Simulation summary

TiTe5 [Cmcm, No. 63] by r²SCAN+D4 -> elongation of the Wulff shape 1.31, equilibrium morphology flatness 2.46, area fraction of the dominant facet family in the Wulff shape 48 %, Wulff-averaged surface energy 0.23 J/m2, formation energy at a particle size of 5 nm -0.343 eV/atom, Wulff shape sphericity Ψ 0.78
AgPS [Pnma, No. 62] by DFT (r2SCAN) -> elongation of the Wulff shape 1.2, equilibrium morphology flatness 1.197, area fraction of the dominant facet family in the Wulff shape 37 %, Wulff-averaged surface energy 0.35 J/m2, formation energy at a particle size of 5 nm -0.099 eV/atom, Wulff shape sphericity Ψ 0.88
Ti2Ta2In [I4/mmm, No. 139] by DFT (r2SCAN) -> elongation of the Wulff shape 1, equilibrium morphology flatness 1.24, area fraction of the dominant facet family in the Wulff shape 27 %, Wulff-averaged surface energy 1.99 J/m2, formation energy at a particle size of 5 nm 0.138 eV/atom, Wulff shape sphericity Ψ 0.94
LaNiSn2 [Cmcm] by r²SCAN+rVV10 -> elongation of the Wulff shape 1.17, equilibrium morphology flatness 1.003, area fraction of the dominant facet family in the Wulff shape 43 %, Wulff-averaged surface energy 1.14 J/m2, formation energy at a particle size of 5 nm -0.521 eV/atom, Wulff shape sphericity Ψ 0.95
orthorhombic aluminium molybdate by DFT (r2SCAN) -> elongation of the Wulff shape 1.04, equilibrium morphology flatness 1.575, area fraction of the dominant facet family in the Wulff shape 38 %, Wulff-averaged surface energy 0.54 J/m2, formation energy at a particle size of 5 nm -2.392 eV/atom, Wulff shape sphericity Ψ 0.89
TiGeO4 [Cmmm, No. 65] by DFT (r2SCAN) -> elongation of the Wulff shape 1.32, equilibrium morphology flatness 1.365, area fraction of the dominant facet family in the Wulff shape 26 %, Wulff-averaged surface energy 1.14 J/m2, formation energy at a particle size of 5 nm -2.464 eV/atom, Wulff shape sphericity Ψ 0.91
CaFe2O4-type BaLa2O4 by r²SCAN+rVV10 -> elongation of the Wulff shape 1.06, equilibrium morphology flatness 1.145, area fraction of the dominant facet family in the Wulff shape 29 %, Wulff-averaged surface energy 1.01 J/m2, formation energy at a particle size of 5 nm -3.349 eV/atom, Wulff shape sphericity Ψ 0.94
chalcopyrite cadmium tin diarsenide by r²SCAN+rVV10 -> elongation of the Wulff shape 1.02, equilibrium morphology flatness 1, Wulff-averaged surface energy 0.714 J/m2, formation energy at a particle size of 5 nm -0.026 eV/atom, Wulff shape sphericity Ψ 0.97
sodium zinc diphosphate [P21/c, No. 14] by DFT (r2SCAN) (remark: with most of the surface rearranged) -> elongation of the Wulff shape 1.56, equilibrium morphology flatness 1.06, area fraction of the dominant facet family in the Wulff shape 52 %, Wulff-averaged surface energy 0.492 J/m2, formation energy at a particle size of 5 nm -2.257 eV/atom, Wulff shape sphericity Ψ 0.88
HoInTe2 [R-3m] by r²SCAN+rVV10 -> elongation of the Wulff shape 1, equilibrium morphology flatness 1.78, area fraction of the dominant facet family in the Wulff shape 42 %, Wulff-averaged surface energy 0.39 J/m2, formation energy at a particle size of 5 nm -1.014 eV/atom, Wulff shape sphericity Ψ 0.86
fergusonite neodymium orthoniobate by DFT (r2SCAN) -> elongation of the Wulff shape 1.1, equilibrium morphology flatness 1.367, area fraction of the dominant facet family in the Wulff shape 25 %, Wulff-averaged surface energy 1.08 J/m2, formation energy at a particle size of 5 nm -3.284 eV/atom, Wulff shape sphericity Ψ 0.92
Ti3NbN4 [Pm-3m, No. 221] by DFT (r2SCAN) -> elongation of the Wulff shape 1, equilibrium morphology flatness 1, area fraction of the dominant facet family in the Wulff shape 100 %, Wulff-averaged surface energy 1.491 J/m2, formation energy at a particle size of 5 nm -1.595 eV/atom
spinel AgInCr4S8 by DFT (r2SCAN) -> elongation of the Wulff shape 1, equilibrium morphology flatness 1, area fraction of the dominant facet family in the Wulff shape 58 %, Wulff-averaged surface energy 0.67 J/m2, formation energy at a particle size of 5 nm -0.846 eV/atom, Wulff shape sphericity Ψ 0.908
Sc3Sb2S [P-3m1, No. 164] by DFT (r2SCAN) -> elongation of the Wulff shape 1.02, equilibrium morphology flatness 1, area fraction of the dominant facet family in the Wulff shape 100 %, Wulff-averaged surface energy 0.522 J/m2, formation energy at a particle size of 5 nm -1.288 eV/atom, Wulff shape sphericity Ψ 0.81
Ta3Cr8Al [P3m1, No. 156] by DFT (r2SCAN) -> elongation of the Wulff shape 1, equilibrium morphology flatness 1.034, area fraction of the dominant facet family in the Wulff shape 21 %, Wulff-averaged surface energy 3.27 J/m2, formation energy at a particle size of 5 nm 0.407 eV/atom, Wulff shape sphericity Ψ 0.98
TiNbN2 [P4/mmm] by DFT (r2SCAN) -> elongation of the Wulff shape 1.1, equilibrium morphology flatness 1, area fraction of the dominant facet family in the Wulff shape 69 %, Wulff-averaged surface energy 1.351 J/m2, formation energy at a particle size of 5 nm -1.394 eV/atom, Wulff shape sphericity Ψ 0.81
HfTi5C3 [C2/m] by DFT (r2SCAN) (remark: with most of the surface rearranged) -> elongation of the Wulff shape 1.15, equilibrium morphology flatness 1.02, area fraction of the dominant facet family in the Wulff shape 27 %, Wulff-averaged surface energy 2.40 J/m2, formation energy at a particle size of 5 nm -0.441 eV/atom, Wulff shape sphericity Ψ 0.94
MgHg2CdSe4 [I-42m, No. 121] by r²SCAN+rVV10 -> elongation of the Wulff shape 1, equilibrium morphology flatness 1.523, area fraction of the dominant facet family in the Wulff shape 38 %, Wulff-averaged surface energy 0.38 J/m2, formation energy at a particle size of 5 nm -0.558 eV/atom, Wulff shape sphericity Ψ 0.87
Pd16B3 [C2/c, No. 15] by DFT (r2SCAN) -> elongation of the Wulff shape 1.02, equilibrium morphology flatness 1.007, area fraction of the dominant facet family in the Wulff shape 17 %, Wulff-averaged surface energy 1.65 J/m2, formation energy at a particle size of 5 nm -0.040 eV/atom, Wulff shape sphericity Ψ 0.97
pentaniobium trisilicide [I4/mcm, No. 140] by DFT (r2SCAN) -> elongation of the Wulff shape 1.01, equilibrium morphology flatness 1, Wulff-averaged surface energy 2.467 J/m2, formation energy at a particle size of 5 nm -0.429 eV/atom, Wulff shape sphericity Ψ 0.96
CdAsO2Cl [P21/m, No. 11] by r²SCAN+rVV10 -> elongation of the Wulff shape 1.22, equilibrium morphology flatness 1.306, area fraction of the dominant facet family in the Wulff shape 24 %, Wulff-averaged surface energy 0.45 J/m2, formation energy at a particle size of 5 nm -1.297 eV/atom, Wulff shape sphericity Ψ 0.90
BaPd(NO2)4·H2O [P21/c, No. 14] by DFT (r2SCAN) (remark: with most of the surface rearranged) -> elongation of the Wulff shape 1.28, equilibrium morphology flatness 1.015, area fraction of the dominant facet family in the Wulff shape 28 %, Wulff-averaged surface energy 0.24 J/m2, formation energy at a particle size of 5 nm -0.788 eV/atom
Pd5Se [C2/m, No. 12] by DFT (r2SCAN) (remark: with most of the surface rearranged) -> elongation of the Wulff shape 1.09, equilibrium morphology flatness 1.018, area fraction of the dominant facet family in the Wulff shape 40 %, Wulff-averaged surface energy 0.95 J/m2, formation energy at a particle size of 5 nm 0.021 eV/atom, Wulff shape sphericity Ψ 0.93
Nb3Ir [Pm-3n, No. 223] by DFT (r2SCAN) -> elongation of the Wulff shape 1, equilibrium morphology flatness 1, Wulff-averaged surface energy 2.827 J/m2, formation energy at a particle size of 5 nm -0.121 eV/atom, Wulff shape sphericity Ψ 0.99
UVC2 [Pnma, No. 62] by r²SCAN+rVV10 -> elongation of the Wulff shape 1.06, equilibrium morphology flatness 1.09, area fraction of the dominant facet family in the Wulff shape 28 %, Wulff-averaged surface energy 2.87 J/m2, formation energy at a particle size of 5 nm -0.224 eV/atom, Wulff shape sphericity Ψ 0.95
NaRe2O6 [Fm-3m, No. 225] by DFT (r2SCAN) -> elongation of the Wulff shape 1, equilibrium morphology flatness 1, area fraction of the dominant facet family in the Wulff shape 67 %, Wulff-averaged surface energy 1.188 J/m2, formation energy at a particle size of 5 nm -1.730 eV/atom, Wulff shape sphericity Ψ 0.97
Mn2Ga3 [P4/m, No. 83] by DFT (r2SCAN) -> elongation of the Wulff shape 1.03, equilibrium morphology flatness 1, Wulff-averaged surface energy 0.91 J/m2, formation energy at a particle size of 5 nm -0.064 eV/atom, Wulff shape sphericity Ψ 0.88
Y3CuO6 [P-1, No. 2] by DFT (r2SCAN) -> elongation of the Wulff shape 1.1, equilibrium morphology flatness 1.2, area fraction of the dominant facet family in the Wulff shape 34 %, Wulff-averaged surface energy 1.17 J/m2, formation energy at a particle size of 5 nm -2.940 eV/atom, Wulff shape sphericity Ψ 0.87
LiCaMgSiN3 [C2/m] by r²SCAN+rVV10 -> elongation of the Wulff shape 1.16, equilibrium morphology flatness 1.057, area fraction of the dominant facet family in the Wulff shape 24 %, Wulff-averaged surface energy 1.51 J/m2, formation energy at a particle size of 5 nm -1.109 eV/atom, Wulff shape sphericity Ψ 0.93
LiGe3Te4 [Amm2] by r²SCAN+rVV10 -> elongation of the Wulff shape 1.21, equilibrium morphology flatness 1.012, area fraction of the dominant facet family in the Wulff shape 24 %, Wulff-averaged surface energy 0.38 J/m2, formation energy at a particle size of 5 nm -0.146 eV/atom, Wulff shape sphericity Ψ 0.92
Sr4Bi2O [I4mm, No. 107] by r²SCAN+rVV10 -> elongation of the Wulff shape 1, Wulff-averaged surface energy 0.661 J/m2
HgCd3Te4 [P-4m2, No. 115] by r²SCAN+rVV10 -> elongation of the Wulff shape 1, equilibrium morphology flatness 1.5, area fraction of the dominant facet family in the Wulff shape 37 %, Wulff-averaged surface energy 0.31 J/m2, formation energy at a particle size of 5 nm -0.333 eV/atom, Wulff shape sphericity Ψ 0.88